At the HISS level, oxygen interstitial near the heterointerface of an amorphous HfO2 film on amorphous InGaZn4O7 (4.0 Å into the amorphous InGaZn4O7 from interface 2, bonded to 1 O at charge +2, bonded to 4 Zn at charge -2) (remark: one site in one model; the same calculation in HSE06 missed its lab check) shows a Fermi level above the amorphous InGaZn4O7 VBM at which charge states 0 and -2 have equal formation energy of 2.31 eV.

According to TASK, carbon interstitial near the heterointerface of an amorphous Al2O3 film on amorphous InGaZn4O7 (5.7 Å into the amorphous InGaZn4O7 from interface 2, bonded to 3 O at charge +4, bonded to 1 In + 2 O at charge +2) (remark: one site in one model; the glass itself may hold the carrier; includes a wider rearrangement of the stack; not converged with the cell's size; an unsure charge correction; its depth differs with its charge; the same calculation in HSE06 missed its lab check) has a Fermi level above the amorphous InGaZn4O7 VBM at which charge states +4 and +2 have equal formation energy of 1.99 eV.